Simulation summary

At the DFT-r2SCAN level, a (1 1 0)-oriented NdP3O9 surface (space group C222_1) (NdO termination above 2 O, from the bulk band edges) (remark: 4f levels left out) shows an electron affinity (EA) of 0.6 eV. At the DFT-r2SCAN level, a (1 0 0)-oriented K2Na(NH2)3 surface (space group P4_2/m) (2 H termination above 2 H, 2 N, 2 H, NaN (out of NaNH2) and 4 K, from the bulk band edges) shows an electron affinity (EA) of 2.4 eV. At the DFT-HSE06 level, a (10-11)-oriented Sc3GaO6 surface (space group R-3) (a half layer of Sc termination above O and ScO2, from the bulk band edges) shows an electron affinity (EA) of 0.4 eV. According to DFT-HSE06, a (3 1 1)-oriented DyPtSb surface (space group F-43m) (a half layer of Pt termination above Sb, from the bulk band edges) (remark: 4f levels left out) has an electron affinity (EA) of 3.6 eV. According to r²SCAN+U, a (0 0 1)-oriented Sc2V3O8 surface (space group P-1) (Sc termination above 2 O, from the bulk band edges) has an electron affinity (EA) of 1.1 eV. According to DFT-r2SCAN, a (10-12)-oriented YScO3 surface (space group P6_3/mmc) (a half layer of O termination above ScO, from the bulk band edges) has an electron affinity (EA) of 2.6 eV. At the DFT-HSE06 level, the (110) surface of CdGeAsP (space group I212121) (ending in P over CdGe, from the bulk band edges) shows an electron affinity (EA) of 4.3 eV. At the DFT-HSE06 level, a (1 0 0)-oriented α-SrCN2 surface (N termination above Sr, from the bulk band edges) shows an electron affinity (EA) of 0.5 eV. According to DFT-HSE06, a (10-14)-oriented MnCN2 surface (space group R-3m) (N termination above MnC, from the bulk band edges) has an electron affinity (EA) of 2.4 eV. According to DFT-r2SCAN, a (1 0 0)-oriented K3HSe2O8 surface (space group C2/c) (K termination above 2 O, from the bulk band edges) has an electron affinity (EA) of 1.3 eV. At the DFT-r2SCAN level, a (1 1 0)-oriented YGaF6 surface (space group Fm-3m) (2 F termination above YGaF2, from the bulk band edges) shows an electron affinity (EA) of 4.3 eV. According to r²SCAN+rVV10, a (1 1 0)-oriented Ag2GaAlTe4 surface (space group I-4) (Te termination above AgGa, from the bulk band edges) has an electron affinity (EA) of 4.0 eV. According to DFT-HSE06, a (11-20)-oriented Sr4SnO6 surface (space group R-3c) (2 Sr termination above 2 O, from the bulk band edges) has an electron affinity (EA) of 0.3 eV. According to DFT-r2SCAN, a (1 0 1)-oriented Cu2ZnSnS4 surface (space group I-42m) (a half layer of Zn termination above S, from the bulk band edges) has an electron affinity (EA) of 4.8 eV. According to r²SCAN+U, a (0001)-oriented CsV(SO4)2 surface (space group P-3) (a half layer of Cs termination above O, from the bulk band edges) has an electron affinity (EA) of 2.5 eV. At the r²SCAN+U level, a (1 0 1)-oriented Ba2YFe3O8 surface (space group P4/mmm) (O termination above YFeO, from the bulk band edges) shows an electron affinity (EA) of 3.0 eV. At the DFT-HSE06 level, a (1 0 1)-oriented AgPdAuF6 surface (space group P4_2nm) (AgF termination above F, from the bulk band edges) shows an electron affinity (EA) of 7.0 eV. At the DFT-HSE06 level, a (0 0 1)-oriented Ca2CrHfO6 surface (space group P2_1/c) (O termination above 2 Ca, from the bulk band edges) shows an electron affinity (EA) of 2.7 eV. At the DFT-HSE06 level, a (1 1 0)-oriented MnAlSi surface (space group I4mm) (MnAlSi termination above MnAlSi, from the bulk band edges) shows an electron affinity (EA) of 2.8 eV. At the DFT-HSE06 level, a (0 1 0)-oriented Cu3PSe3S surface (space group Cm) (a half layer of CuSe termination above CuSe, from the bulk band edges) shows an electron affinity (EA) of 4.5 eV. According to DFT-HSE06, a (1 0 -1)-oriented KCrP2S7 surface (space group C2) (S termination above S, P, S, KCrS3, S and P, from the bulk band edges) has an electron affinity (EA) of 3.6 eV. At the r²SCAN+rVV10 level, a (1 0 0)-oriented Ag(NH3)Br surface (space group P2_1/m) (Br termination above 2 H, from the bulk band edges) shows an electron affinity (EA) of 4.3 eV. At the DFT-HSE06 level, the (110) surface of BaAl4O7 (space group C2/c) (ending in AlO over O, from the bulk band edges) shows an electron affinity (EA) of 0.9 eV. At the DFT-r2SCAN level, a (0 1 0)-oriented Li2GeO3 surface (space group Cmc2_1) (O termination above 2 Li, from the bulk band edges) shows an electron affinity (EA) of 2.6 eV. According to DFT-HSE06, a (0 1 1)-oriented Cd3(BO3)2 surface (space group Pnnm) (O termination above CdO, from the bulk band edges) has an electron affinity (EA) of 3.3 eV. According to DFT-r2SCAN, a (0 1 0)-oriented SbO2 surface (space group Pnna) (a half layer of Sb termination above O, from the bulk band edges) has an electron affinity (EA) of 3.0 eV. At the DFT-r2SCAN level, a (1 1 -1)-oriented LiSr2Al(CN2)4 surface (space group C2/c) (LiAl termination above 3 N, from the bulk band edges) shows an electron affinity (EA) of 2.6 eV. According to DFT-HSE06, a (2 0 -1)-oriented Sr8PtSi2O14 surface (space group C2) (O termination above SiO, from the bulk band edges) has an electron affinity (EA) of 1.8 eV. As measured, SnO2 (P42/mnm) has an electron affinity of 4.8 eV. According to DFT-r2SCAN, a (1 0 1)-oriented tetragonal rutile SnO2 surface (O termination above Sn, from the bulk band edges) has an electron affinity (EA) of 6.0 eV. Experimentally, BaO (Fm-3m) has an electron affinity of 1.3 eV. According to DFT-r2SCAN, a (1 1 0)-oriented rocksalt BaO surface (space group Fm-3m) (a half layer of BaO termination above BaO, from the bulk band edges) has an electron affinity (EA) of 0.8 eV. According to DFT-HSE06, the (20-1) surface of Cu2Al2Se3S (space group C2) (ending in Se over Al, from the bulk band edges) has an electron affinity (EA) of 3.5 eV. According to DFT-HSE06, a (1 0 1)-oriented Zn2SnGeN4 surface (space group I-4) (a half layer of Zn termination above N and Sn, from the bulk band edges) has an electron affinity (EA) of 3.9 eV.